Computed values

Task: estimate the scalar-relativistic r²SCAN result for an isolated pair of neutral He and Xe atoms (lowest electronic state found, relative to the separate atoms) (remark: this method missed its lab check on noble gases' repulsion below 80 eV).
Answer: V(r = 0.1 Å) 7222.6 eV, V(r = 0.125 Å) 5005.2 eV, V(r = 0.15 Å) 3669.4 eV, V(r = 0.2 Å) 2196.7 eV, V(r = 0.25 Å) 1411.6 eV and V(r = 0.3 Å) 945.6 eV

Task: estimate the HSE06 (partly with r²SCAN force constants) + T-matrix and Boltzmann transport result for F on P's site in zinc-blende AlP [F-43m] (charge +2, F relaxed off the site, no free-carrier scattering, 1e20 defects/cm³) (remark: the same calculation in r2SCAN missed its lab check on dopants that give free carriers; the defect's scattering is probably a little low).
Answer: LTC at room temperature with the defect modelled solely by changes in interatomic force constants 40.0 W/(m·K)

Task: estimate the harmonic transition-state theory on rev-vdW-DF2 result for the reaction Hf(N(CH3)2)2* → Hf(CH3NCH2)(N(CH3)2)* + H* on Hf/N-terminated HfN(100) (remark: this method missed its lab check on barriers; the program warned about an electronic state; the barrier may be too low, as DFT didn't follow the whole path).
Answer: log10(kf/s⁻¹) at 200 °C 8.0, log10(kf/s⁻¹) at 300 °C 8.8, log10(kf/s⁻¹) at 400 °C 9.4 and log10 kb (s⁻¹ per site, unit coverages) at 300 °C 7.5

Task: estimate the B2GP-PLYP-D3(BJ)//ωB97X-D3(BJ) result for gaseous CoCl2(C2H4) (name: dichloro(ethylene)cobalt) (remark: not checked against measurements; spin-contaminated).
Answer: adiabatic EA 2.35 eV and anion VDE 2.95 eV